DFT results

Task: estimate the r2SCAN result for NiPt₂Sn₄ in #166.
Answer: electrons per atom (filled shells, Ni 3d) 8.9, band centre from the Fermi level (filled shells, Ni 3d) -1.79 eV, electrons per atom (filled shells, Pt 5d) 9.0, band centre from the Fermi level (filled shells, Pt 5d) -3.98 eV, electrons per atom (filled shells, Sn 5s) 1.5 and band centre from the Fermi level (filled shells, Sn 5s) -7.60 eV

Q: What does r2SCAN give for PdAg2Au4 in Cmmm?
A: The electrons per atom (filled shells, Pd 4d) is 9.4, the band centre from the Fermi level (filled shells, Pd 4d) is -2.11 eV, the electrons per atom (filled shells, Ag 4d) is 9.9, the band centre from the Fermi level (filled shells, Ag 4d) is -4.60 eV, the electrons per atom (filled shells, Au 5d) is 9.8 and the band centre from the Fermi level (filled shells, Au 5d) is -4.24 eV.

Q: What does r2SCAN+rVV10 give for C10H12CuN4O4 in P21/c?
A: The electrons per atom (filled shells, Cu 3d) is 9.3, the band centre from the valence band top (filled shells, Cu 3d) is -2.28 eV, the electrons per atom (filled shells, C 2p) is 2.6, the band centre from the valence band top (filled shells, C 2p) is -5.18 eV, the electrons per atom (filled shells, O 2p) is 4.7 and the band centre from the valence band top (filled shells, O 2p) is -3.58 eV.

Q: What does r2SCAN+rVV10 give for Rb₂AgMnS₄ in #70?
A: The electrons per atom (filled shells, Rb 4p) is 6.0, the band centre from the valence band top (filled shells, Rb 4p) is -10.93 eV, the electrons per atom (filled shells, Ag 4d) is 9.6, the band centre from the valence band top (filled shells, Ag 4d) is -4.21 eV, the electrons per atom (filled shells, Mn 3d) is 5.4 and the band centre from the valence band top (filled shells, Mn 3d) is -3.22 eV.

Task: estimate the r2SCAN result for HfZrAu₂Ga₂ in #187.
Answer: electrons per atom (filled shells, Ga 4s) 1.2, band centre from the Fermi level (filled shells, Ga 4s) -7.31 eV, electrons per atom (filled shells, Ga 4p) 2.6 and band centre from the Fermi level (filled shells, Ga 4p) -3.39 eV

Task: estimate the r2SCAN result for Np₂AsON in #156.
Answer: electrons per atom (filled shells, Np 6d) 1.9, band centre from the Fermi level (filled shells, Np 6d) -3.75 eV, electrons per atom (filled shells, Np 5f) 3.9, band centre from the Fermi level (filled shells, Np 5f) -1.16 eV, electrons per atom (filled shells, As 4s) 1.4 and band centre from the Fermi level (filled shells, As 4s) -10.07 eV

Q: What does r2SCAN+rVV10 give for Na₂LiTl₃I₆ in #12?
A: The electrons per atom (filled shells, Tl 6s) is 2.0, the band centre from the valence band top (filled shells, Tl 6s) is -4.32 eV, the electrons per atom (filled shells, Tl 6p) is 0.9, the electrons per atom (filled shells, I 5p) is 5.5 and the band centre from the valence band top (filled shells, I 5p) is -1.84 eV.

Q: What does r2SCAN give for FeIr6Ga in P4/mmm?
A: The electrons per atom (filled shells, Fe 3d) is 6.5, the band centre from the Fermi level (filled shells, Fe 3d) is -3.54 eV, the electrons per atom (filled shells, Ir 5d) is 7.9, the band centre from the Fermi level (filled shells, Ir 5d) is -3.31 eV, the electrons per atom (filled shells, Ga 4s) is 1.1 and the band centre from the Fermi level (filled shells, Ga 4s) is -7.99 eV.